Simulation summary

* rhombohedral Pd<sub>4</sub>In<sub>3</sub> (space group No. 148), aluminum at the indium position (Al<sub>In</sub>), 1 in 12: PET-OMat-S (machine-learned potential) substitution energy -0.78 eV
* AuCu2GaS4 (space group I-42m), neutral S-on-Au antisite, 32-atom cell: r²SCAN density of states within about 0.4 eV of the Fermi level 0.569 states/eV per atom
* monoclinic Zn<sub>5</sub>STe<sub>4</sub> (space group No. 8): r²SCAN+rVV10 theoretical widest gap near the Fermi level 1.469 eV, theoretical gap between filled and empty levels 1.469 eV
* trigonal Zr<sub>3</sub>Ti<sub>3</sub>Ge<sub>2</sub>Si (space group No. 157), arsenic at the germanium position (As<sub>Ge</sub>), 1 in 12: GGA-PBEsol density of states within about 0.4 eV of the Fermi level 0.713 states/eV per atom